At the HISS+SOC level, a (11-20)-oriented surface of BaPtGa2 in R-3m (4.3-Å-thick slab) (remark: doubtful: it includes the strain energy of another functional's geometry) shows a surface energy of 0.80 J/m2.

At the SevenNet-l3i5 (machine-learned potential) level, a (100)-oriented surface of La2Cu2O5 in Pbam (8.1-Å-thick slab) shows a surface energy of 1.27 J/m2.

At the SevenNet-0 (machine-learned potential) level, a (010)-oriented surface of Ga3NPAs in Imm2 (7.4-Å-thick slab) shows a surface energy of 0.43 J/m2.

According to r²SCAN+rVV10, a (001)-oriented surface of ScAlN2 in P4/nmm (8.4-Å-thick slab) has a surface energy of 1.31 J/m2.

At the N12 level, the (100) surface of PbSn2Te3 in Immm (11.2 Å film) (remark: doubtful: it includes the strain energy of another functional's geometry) shows a surface energy of 0.24 J/m2.

At the N12-SX level, a (110)-oriented surface of NaCl-type RaO (4.0-Å-thick slab) (remark: doubtful: it includes the strain energy of another functional's geometry) shows a surface energy of 0.39 J/m2.

According to HSE, the (110) surface of Y2ZnAl in Fm-3m (5.0 Å film) (remark: doubtful: it includes the strain energy of another functional's geometry) has a surface energy of 1.21 J/m2.

At the PBEsol+U level, the (001) surface of Sc2MoO6 in P42/mnm (18.5 Å film) (remark: doubtful: it includes the strain energy of another functional's geometry) shows a surface energy of 1.33 J/m2.

According to r²SCAN, a (001)-oriented surface of CaPd4P2 in P42/mnm (9.2-Å-thick slab) has a surface energy of 1.29 J/m2.

At the HSE level, a (11-20)-oriented surface of AgInSe2 in R-3m (9.9-Å-thick slab) (remark: doubtful: it includes the strain energy of another functional's geometry) shows a surface energy of 0.44 J/m2.

According to GGA-PBEsol, the (010) surface of CaPtAl in Pbcm (15.1 Å film) has a surface energy of 1.43 J/m2.

At the HSE level, a (001)-oriented surface of Ti3MoIr in Cmcm (8.8-Å-thick slab) (remark: doubtful: it includes the strain energy of another functional's geometry) shows a surface energy of 2.42 J/m2.

At the GGA-PBEsol level, a (100)-oriented surface of MgBiS2Br in C2/m (18.9-Å-thick slab) shows a surface energy of 0.44 J/m2.

According to GGA-PBEsol, a (010)-oriented surface of Ba4Sr3Ca2 in C2/m (13.3-Å-thick slab) has a surface energy of 0.40 J/m2.

According to vdW-DF-cx, a (110)-oriented surface of PtAuAg2 in Pmm2 (4.6-Å-thick slab) (remark: doubtful: it includes the strain energy of another functional's geometry) has a surface energy of 1.53 J/m2.

At the LDA level, the (0001) surface of RhZn2Ga in P63/mmc (4.0 Å film) (remark: doubtful: it includes the strain energy of another functional's geometry) shows a surface energy of 1.38 J/m2.